Simulation summary

Within HSE06 (relaxed in HSE06), N on O's site in amorphous InGaZnO4 (cooled at 3 K/ps) (at an O site originally bonded to Zn at 1.96 Å, Ga at 2.02 Å, In at 2.19 Å, In at 2.26 Å, Fermi level at the conduction band minimum, against ½N2 and ½O2) (remark: a learned potential made the glass; not checked against measurements, and a related check on crystals missed; one site in one model) is found to have an E_form, charge state +1 of 5.60 eV, an E_form, charge state 0 of 4.84 eV and an E_form, charge state -1 of 3.66 eV.
CH3CH2CH2C adsorbed on Ru(0001) was studied in r2SCAN+rVV10//rev-vdW-DF2 (remark: the same calculation in rev-vdW-DF2 missed its lab check), where its ΔE_form (ref. CH4(g) and H2(g)) equals 2.10 eV.
CHCCCHCHC adsorbed on Rh(211) was studied in optB88-vdW//rev-vdW-DF2 (remark: the same calculation in rev-vdW-DF2 missed its lab check), where its ΔE_form (ref. CH4(g) and H2(g)) equals 6.07 eV.
SiH3SiH2 adsorbed on Mo(110) precovered with 2.9 (CH3)3CN per nm² (1.75 nm² cell) was studied in optB88-vdW//rev-vdW-DF2 (remark: the same calculation in rev-vdW-DF2 missed its lab check on clean surfaces; an adsorbed state may be short-lived), where its ΔE_form (ref. SiH4(g) and H2(g)) equals -2.03 eV.